Computed values

tetragonal PbZr₀.₅Ti₀.₅O₃(001) thin film (space group P4mm) with iridium (001) top and bottom electrodes shorted together, cation-plane thickness 17, (Zr,Ti)O₂ terminations, ordered Zr-Ti alloy, fcc iridium electrodes strained to the film, idealized abrupt single-domain model / RPBE on r2SCAN+rVV10 geometries (remark: the same calculation in r2SCAN+rVV10 missed its lab check; carriers spilled into the film in r2SCAN+rVV10, so barriers and fields reflect a pinned band edge, not the interface; includes any change in the interface's bonding) / change in electron barrier height on polarisation reversal (pointing away from the electrode minus towards it) 1.13 eV
slab of Pca2_1 Hf₀.₅Zr₀.₅O₂(111) in contact on both sides with the (111) surface of short-circuited platinum electrodes, 6 cation planes thick, ordered alloy, fcc Pt strained to fit the film, abrupt single-domain model, polarization counted from cubic fluorite, with Si in place of all the outermost cations at its top interface, at the top electrode / r2SCAN+rVV10 (remark: this method missed its lab check; an electrode reconstructed; rough, as the potential in the film isn't linear; includes any change in the interface's bonding) / change in electron barrier height on polarisation reversal (pointing away from the electrode minus towards it) 1.71 eV / λ_eff of the electrode/film interface 0.383 Å
(0001)-oriented wurtzite Al₀.₆₇Sc₀.₃₃N between shorted (111)-oriented platinum electrodes, 8 cation planes thick, ordered alloy with zigzag chains of the rarer cation, fcc Pt strained to fit the film, abrupt single-domain model, with Nb in place of the metal of the electrode's first plane at its top interface, at the bottom electrode / spin-polarized r2SCAN+rVV10 on geometries relaxed without spin (remark: the same calculation in r2SCAN+rVV10 missed its lab check; an electrode reconstructed; includes any change in the interface's bonding) / change in electron barrier height on polarisation reversal (pointing away from the electrode minus towards it) -0.44 eV
shorted capacitor of polar (Pca21) Hf0.5Zr0.5O2 (001) on Ti-ended TiN(111) and under Ir(111), 8 cation planes thick, ordered alloy, rock-salt TiN and fcc Ir strained to fit the film, abrupt single-domain model, polarization counted from cubic fluorite, at the top electrode / spin-polarized r2SCAN+rVV10 on geometries relaxed without spin (remark: the same calculation in r2SCAN+rVV10 missed its lab check; the top electrode is strained by up to 6.9%; includes any change in the interface's bonding) / change in electron barrier height on polarisation reversal (pointing away from the electrode minus towards it) -0.84 eV
shorted parallel-plate capacitor made of (0001)-oriented WZ Al₀.₈₆B₀.₁₄N and (111)-oriented, nitrogen-terminated TiN electrodes, 8 cation monolayers, zigzag-chain minority-cation order, rs-TiN epitaxially strained to the film, single-domain state / PBEsol with a finer k-mesh on r2SCAN+rVV10 geometries (remark: the same calculation in r2SCAN+rVV10 missed its lab check; an electrode reconstructed; an interface reacted; includes any change in the interface's bonding) / change in electron barrier height on polarisation reversal (pointing away from the electrode minus towards it) 0.04 eV
a shorted capacitor of polar (Pca21) ZrO2 (111) between Ru(0001) electrodes, 6 cation planes thick, hcp Ru strained to fit the film, abrupt single-domain model, polarization counted from cubic fluorite, with 1/2 O removed for each outermost cation at its top interface, at the bottom electrode / LDA on r2SCAN+rVV10 geometries (remark: the same calculation in r2SCAN+rVV10 missed its lab check; includes any change in the interface's bonding) / change in electron barrier height on polarisation reversal (pointing away from the electrode minus towards it) -0.24 eV
short-circuited W(110)/Pca2_1-HfO₂(001)/W(110) heterostructure, 8 cation planes thick, bcc W strained to fit the film, abrupt single-domain model, polarization counted from cubic fluorite, with 1 O removed for each outermost cation at its top interface, at the top electrode / PBEsol on r2SCAN+rVV10 geometries (remark: the same calculation in r2SCAN+rVV10 missed its lab check; includes any change in the interface's bonding) / change in electron barrier height on polarisation reversal (pointing away from the electrode minus towards it) 0.86 eV
a shorted capacitor of polar (Pca21) HfO2 (001) between Hf-ended HfN(111) electrodes, 8 cation planes thick, rock-salt HfN strained to fit the film, abrupt single-domain model, polarization counted from cubic fluorite / PBEsol on r2SCAN+rVV10 geometries (remark: the same calculation in r2SCAN+rVV10 missed its lab check; the electrode is strained by up to 5.8%; includes any change in the interface's bonding) / change in electron barrier height on polarisation reversal (pointing away from the electrode minus towards it) -0.71 eV
short-circuited Mo(110)/Pca2_1-Hf₀.₅Zr₀.₅O₂(001)/Mo(110) heterostructure, 8 cation planes thick, ordered alloy, bcc Mo strained to fit the film, abrupt single-domain model, polarization counted from cubic fluorite, with 1/2 O removed and 1/2 F added for each outermost cation at its top interface, at the bottom electrode / TASK on r2SCAN+rVV10 geometries (remark: the same calculation in r2SCAN+rVV10 missed its lab check; includes any change in the interface's bonding) / change in electron barrier height on polarisation reversal (pointing away from the electrode minus towards it) 0.06 eV
shorted parallel-plate capacitor made of (0001)-oriented WZ Al₀.₆₇Sc₀.₃₃N and (111)-oriented, titanium-terminated TiN electrodes, 8 cation planes thick, ordered alloy with zigzag chains of the rarer cation, rock-salt TiN strained to fit the film, abrupt single-domain model, with 1/3 H added for each outermost cation at its top interface, at the bottom electrode / PBEsol with a finer k-mesh on r2SCAN+rVV10 geometries (remark: the same calculation in r2SCAN+rVV10 missed its lab check; the electrode is strained by up to 5.6%; includes any change in the interface's bonding) / change in electron barrier height on polarisation reversal (pointing away from the electrode minus towards it) -1.00 eV
tetragonal BaTiO₃(001) thin film (space group P4mm) with platinum (001) top and bottom electrodes shorted together, 17 cation planes thick, ending in BaO, fcc Pt strained to fit the film, abrupt single-domain model, with Pb in place of all the outermost cations at its top interface, at the top electrode / LDA on r2SCAN+rVV10 geometries (remark: the same calculation in r2SCAN+rVV10 missed its lab check; includes any change in the interface's bonding) / change in electron barrier height on polarisation reversal (pointing away from the electrode minus towards it) 0.27 eV
polar o-phase (Pca21) Hf₀.₅Zr₀.₅O₂(001) with RuAl(110) top and bottom contacts shorted together, 8 cation planes thick, ordered alloy, CsCl-type RuAl strained to fit the film, abrupt single-domain model, polarization counted from cubic fluorite, with 1/2 O added for each outermost cation at its top interface, at the bottom electrode / LDA on r2SCAN+rVV10 geometries (remark: the same calculation in r2SCAN+rVV10 missed its lab check; includes any change in the interface's bonding) / change in electron barrier height on polarisation reversal (pointing away from the electrode minus towards it) -0.08 eV
short-circuited TaN(111)/Pca2_1-Hf₀.₅Zr₀.₅O₂(001)/TaN(111) heterostructure with each electrode terminated by its Ta plane, 8 cation planes thick, ordered alloy, rock-salt TaN strained to fit the film, abrupt single-domain model, polarization counted from cubic fluorite, with 1 O added for each outermost cation at its top interface, at the top electrode / spin-polarized r2SCAN+rVV10 on geometries relaxed without spin (remark: the same calculation in r2SCAN+rVV10 missed its lab check; an electrode reconstructed; includes any change in the interface's bonding) / change in electron barrier height on polarisation reversal (pointing away from the electrode minus towards it) 0.19 eV
a shorted capacitor of polar (Pca21) Hf0.5Zr0.5O2 (001) between N-ended TiN(111) electrodes, 8 cation planes thick, ordered alloy, rock-salt TiN strained to fit the film, abrupt single-domain model, polarization counted from cubic fluorite, with 1/2 O added and 1/2 H added for each outermost cation at its top interface, at the bottom electrode / RPBE on r2SCAN+rVV10 geometries (remark: the same calculation in r2SCAN+rVV10 missed its lab check; an electrode reconstructed; includes any change in the interface's bonding) / change in electron barrier height on polarisation reversal (pointing away from the electrode minus towards it) -2.12 eV
tetragonal PbTiO₃(001) thin film (space group P4mm) with iron (001) top and bottom electrodes shorted together, film: 17 cation layers, termination: TiO₂, electrodes: Fe (bcc) strained to the film, model: abrupt single-domain / PBEsol on r2SCAN+rVV10 geometries (remark: the same calculation in r2SCAN+rVV10 missed its lab check; carriers spilled into the film in r2SCAN+rVV10, so barriers and fields reflect a pinned band edge, not the interface; electrons in the film probably pin an interface's barrier; includes any change in the interface's bonding) / change in electron barrier height on polarisation reversal (pointing away from the electrode minus towards it) 0.48 eV
tetragonal PbZr₀.₅Ti₀.₅O₃(001) thin film (space group P4mm) with vanadium (001) top and bottom electrodes shorted together, 17 cation planes thick, ending in (Zr,Ti)O2, ordered alloy, bcc V strained to fit the film, abrupt single-domain model / PBEsol on r2SCAN+rVV10 geometries (remark: the same calculation in r2SCAN+rVV10 missed its lab check; the electrode is strained by up to 5.3%; carriers spilled into the film in r2SCAN+rVV10, so barriers and fields reflect a pinned band edge, not the interface; electrons in the film probably pin an interface's barrier; includes any change in the interface's bonding) / change in electron barrier height on polarisation reversal (pointing away from the electrode minus towards it) 0.23 eV